Calculated properties

CsNdO2 (space group P63/mmc)
functional: r2SCAN
rms atomic displacement of cesium per Cartesian direction at 0 K: 0.042 Å
rms atomic displacement of neodymium per Cartesian direction at 0 K: 0.033 Å
rms atomic displacement of oxygen per Cartesian direction at 0 K: 0.061 Å

Cd₂TeSe (space group No. 122)
functional: r2SCAN
remark: signs depend on the cell's orientation
SHG coefficient d14: -50.9 pm/V

WMo₂Se₂S₄ (space group No. 156)
functional: r2SCAN+rVV10 and r2SCAN
effective LO phonon energy ħω_LO: 37 meV

DySBr (space group Pmmn), at 600 K
functional: r2SCAN+rVV10
a-axis phonon thermal conductivity κ_ph: 2.1 W/m·K